Crystal; Space group; Method; Result; expt.
ScCr₂Co; F-43m; r²SCAN; "density 5.80 g/cm³; energy above competing phases 234 meV/atom; cohesive energy 3.85 eV/atom; states at Fermi level 0.78 per eV per atom"; -
GaHf₃N₅; Pm; r²SCAN; "density 9.76 g/cm³; energy above competing phases 31 meV/atom; cohesive energy 6.67 eV/atom; states at Fermi level 0.04 per eV per atom"; -
NiCr₂ZrO₆; R3; r²SCAN+U; "density 5.52 g/cm³; energy above competing phases 73 meV/atom"; -
Na₂TcPb; P-6m2; r²SCAN; "density 5.81 g/cm³; energy above competing phases 65 meV/atom; cohesive energy 2.93 eV/atom; states at Fermi level 0.53 per eV per atom"; -
V2O3; Ibca; r²SCAN+U; density 4.78 g/cm³; V2O3 (R-3c): density = 4.84 g/cm³
Cu₄FeTiO₆; Cm; r²SCAN+U; "density 5.47 g/cm³; energy above competing phases 39 meV/atom"; -
U2FeIr3; P63/mmc; r²SCAN; "density 17.66 g/cm³; energy above competing phases -29 meV/atom; cohesive energy 6.76 eV/atom; states at Fermi level 0.83 per eV per atom"; -
TaNiB; P-62m; r²SCAN; "density 12.73 g/cm³; energy above competing phases 72 meV/atom; cohesive energy 6.87 eV/atom; states at Fermi level 0.27 per eV per atom"; -
Ta₄Si; Cmmm; r²SCAN; "density 14.69 g/cm³; energy above competing phases 158 meV/atom; cohesive energy 7.53 eV/atom; states at Fermi level 0.81 per eV per atom"; -
CuNiO₃; P2₁/m; r²SCAN; "density 5.62 g/cm³; cohesive energy 4.16 eV/atom"; -
TaNbSb₂; C2/m; r²SCAN+rVV10; "density 10.03 g/cm³; energy above competing phases 16 meV/atom; cohesive energy 5.46 eV/atom; states at Fermi level 0.32 per eV per atom"; -
LiV4O4F; I4/m; r²SCAN+U; density 4.88 g/cm³; -